{"compound": "strontium bismuth tantalate", "space_group": "Aea2", "system": "Bi vacancy defect (Vac_Bi)", "method": "r2SCAN with HSE06 band edges", "remark": "By its imaginary polar vibration the perfect crystal would distort at 0 K, and these numbers are for the undistorted form", "unpaired electrons (charge +2)": 1, "unpaired electrons (charge +1)": 2, "unpaired electrons (charge -3)": 0.00}
{"compound": "fergusonite lutetium niobate", "space_group": "C2/c", "system": "O vacancy defect (Vac_O), 8f site at (0.25, 0.03, 0.79)", "method": "r2SCAN with HSE06 band edges", "unpaired electrons (charge +2)": 0.00, "unpaired electrons (charge +1)": 1, "unpaired electrons (charge 0)": 0.00, "unpaired electrons (charge -1)": 1}
{"compound": "Zn2TeS", "space_group": "Cm", "system": "Te antisite on the Zn site (Te_Zn), crystallographic site 2a located at 0.23, 0, 0.75", "method": "r2SCAN with HSE06 band edges", "unpaired electrons (charge +2)": 0.00, "unpaired electrons (charge +1)": 1, "unpaired electrons (charge 0)": 0.00, "unpaired electrons (charge -1)": 1, "unpaired electrons (charge -2)": 0.00}
{"compound": "chalcopyrite zinc germanium arsenide", "system": "vanadium incorporated on the Zn sublattice", "method": "r2SCAN with HSE06 band edges", "unpaired electrons (charge +1)": 2, "unpaired electrons (charge 0)": 3}